When Ba15GdMgSc15O40 (space group #1) is calculated with r2SCAN (remark: the magnetic order is undecided), the total magnetic moment per atom is 0.10 μB/atom.
We ran r2SCAN+rVV10 on PrC16Br2 (space group #51) (remark: 4f moments left out) and found that its total magnetic moment per atom is 0.00 μB/atom.
We ran r2SCAN+rVV10 on BeWO4N4 (space group #8) and found that its total magnetic moment per atom is 0.00 μB/atom.
We ran optB86b-vdW on SiPN (space group #62) and found that its total magnetic moment per atom is 0.00 μB/atom.
We ran r2SCAN+rVV10 on Cs2Rb6H3O (space group R-3m) and found that its total magnetic moment per atom is 0.06 μB/atom.
When KGa2Ge (potassium gallium germanide) (space group #129) is calculated with r2SCAN+rVV10, the total magnetic moment per atom is 0.00 μB/atom.
We ran r2SCAN+rVV10 on NaNbTe2 (sodium niobium telluride) (space group #187) and found that its total magnetic moment per atom is 0.00 μB/atom.
When Tb15PdP14 (terbium palladium phosphide) (space group #87) is calculated with r2SCAN (remark: 4f moments left out), the total magnetic moment per atom is 0.00 μB/atom.
When GeSi2O6 (space group P32) is calculated with r2SCAN, the total magnetic moment per atom is 0.00 μB/atom.
When Ca4Al2Sb2Te3 (space group #194) is calculated with r2SCAN+rVV10, the total magnetic moment per atom is 0.00 μB/atom.
When intermetallic CoPt4 (space group #139) is calculated with r2SCAN, the total magnetic moment per atom is 0.67 μB/atom.
We ran r2SCAN+rVV10 on BaLu2Hf4S12 (barium lutetium hafnium sulfide) (space group #12) and found that its total magnetic moment per atom is 0.00 μB/atom.
We ran r2SCAN on Y2RhSe (yttrium rhodium selenide) (space group #166) and found that its total magnetic moment per atom is 0.00 μB/atom.
When LuScN2 (lutetium scandium nitride) (space group #166) is calculated with r2SCAN, the total magnetic moment per atom is 0.00 μB/atom.
When LaNi4Ru (space group P-62m) is calculated with r2SCAN, the total magnetic moment per atom is 0.22 μB/atom.
When Ge4SeS3 (space group #2) is calculated with r2SCAN+rVV10, the total magnetic moment per atom is 0.00 μB/atom.